DFT results

r2SCAN gives TlZnY2 [Fm-3m] a volume of 24.9 Å³ per atom. r2SCAN+D4 gives ZnThAsN [P4/nmm] a volume of 18.7 Å³ per atom.